{"formula": "Sc6AlN7", "sg": "R-3", "case": "P substituting for N (next to 6 Sc), 1 in 14", "xc": "MACE-MPA-0+D3(BJ) (machine-learned potential)", "substitution energy E_sub [eV]": 3.33}
{"formula": "ThBrCl", "sg": "No. 11", "case": "S replacing Br, 1/8 substitution", "xc": "rMS-RPBEl", "remark": "doubtful: it includes the strain energy of another functional's geometry", "substitution energy E_sub [eV]": -0.13}
{"formula": "Fe₃Ge", "sg": "No. 221", "case": "Bi replacing Ge, 1/8 substitution", "xc": "DFT (PBEsol)", "substitution energy E_sub [eV]": 2.80}
{"formula": "15R-silicon carbide", "case": "Sn replacing Si (site 3 of 5), 1/20 substitution", "xc": "r2SCAN+SOC", "substitution energy E_sub [eV]": 3.25}
{"formula": "ScRh₆Ga₅", "sg": "No. 12", "case": "Zn replacing Ga (site 3 of 3), 1/15 substitution", "xc": "DFT (PBEsol)", "substitution energy E_sub [eV]": 0.10}
{"formula": "BeZnGe₂N₄", "sg": "No. 82", "case": "Ga replacing Ge (site 2 of 2), 1/10 substitution", "xc": "r2SCAN+rVV10", "substitution energy E_sub [eV]": 1.18}
{"formula": "MgScCrS₄", "sg": "No. 74", "case": "Zr replacing Sc, 1/4 substitution", "xc": "TM", "remark": "doubtful: it includes the strain energy of another functional's geometry", "substitution energy E_sub [eV]": 1.20}
{"formula": "ZrTi₂Te₆", "sg": "No. 162", "case": "Ta replacing Ti, 1/6 substitution", "xc": "r2SCAN meta-GGA", "remark": "doubtful: it includes the strain energy of another functional's geometry", "substitution energy E_sub [eV]": 1.34}
{"formula": "V₂Se", "sg": "No. 129", "case": "I replacing Se, 1/8 substitution", "xc": "r2SCAN+D3(BJ)", "substitution energy E_sub [eV]": 1.67}
{"formula": "LaYBiTe", "sg": "No. 160", "case": "Br replacing Te, 1/7 substitution", "xc": "DFT (PBEsol)", "substitution energy E_sub [eV]": 0.50}
{"formula": "Fe5Al8", "sg": "I-43m", "case": "Zn substituting for Fe (13-fold site), 1 in 10", "xc": "DFT (PBEsol)", "substitution energy E_sub [eV]": 0.42}
{"formula": "SrAg3Al2", "sg": "P6/mmm", "case": "Pd substituting for Ag, 1 in 18", "xc": "DFT (PBEsol)", "substitution energy E_sub [eV]": -1.05}
{"formula": "Hf₄NiSn", "sg": "No. 124", "case": "Bi replacing Sn, 1/4 substitution", "xc": "r2SCAN meta-GGA", "substitution energy E_sub [eV]": 0.69}
{"formula": "Hg2As3Br", "sg": "C2/c", "case": "Al substituting for Hg, 1 in 12", "xc": "r2SCAN+D3(BJ)", "remark": "doubtful: it includes the strain energy of another functional's geometry", "substitution energy E_sub [eV]": -0.15}
{"formula": "V2CdCl6", "sg": "C2/m", "case": "Nb substituting for V, 1 in 6", "xc": "rVV10", "remark": "not the ground state; doubtful: the cells may be in different spin or electronic states, so their differences needn't come from the stated change", "substitution energy E_sub [eV]": 0.79}
{"formula": "MgCd4S3Se2", "sg": "Cm", "case": "Bi substituting for Cd (next to 4 Se), 1 in 12", "xc": "HSE06 hybrid DFT", "remark": "doubtful: it includes the strain energy of another functional's geometry", "substitution energy E_sub [eV]": 2.45}
{"formula": "Sr2SbSnAs", "sg": "P-1", "case": "Ge substituting for As, 1 in 6", "xc": "HSE06 hybrid DFT", "remark": "doubtful: it includes the strain energy of another functional's geometry", "substitution energy E_sub [eV]": 2.11}
{"formula": "aluminum nitride", "case": "Ir replacing Al, 1/24 substitution", "xc": "DFT (PBEsol)", "substitution energy E_sub [eV]": 7.48}
{"formula": "TaW₂Mo₃", "sg": "No. 123", "case": "Sn replacing Ta, 1/4 substitution", "xc": "rev-vdW-DF2", "remark": "doubtful: it includes the strain energy of another functional's geometry", "substitution energy E_sub [eV]": 1.25}
{"formula": "Ta₇VC₈", "sg": "No. 2", "case": "N replacing C (site 4 of 4), 1/16 substitution", "xc": "DFT (PBEsol)", "substitution energy E_sub [eV]": -1.21}
{"formula": "Ti₂V₂GeSi", "sg": "No. 99", "case": "Zr replacing vanadium, 1/8 substitution", "xc": "r2SCAN+SOC", "remark": "doubtful: it includes the strain energy of another functional's geometry", "substitution energy E_sub [eV]": 0.95}
{"formula": "SnGe₃", "sg": "No. 8", "case": "Bi replacing Ge (site 10 of 12), 1/36 substitution", "xc": "optB88-vdW", "remark": "doubtful: it includes the strain energy of another functional's geometry", "substitution energy E_sub [eV]": 0.66}
{"formula": "Ca₂HfO₄", "sg": "No. 55", "case": "Bi replacing Hf, 1/4 substitution", "xc": "r2SCAN meta-GGA", "remark": "doubtful", "substitution energy E_sub [eV]": 8.54}
{"formula": "pyrite-type GeN₂", "case": "S replacing N, 1/16 substitution", "xc": "MACE-MPA-0 (machine-learned potential)", "substitution energy E_sub [eV]": 0.58}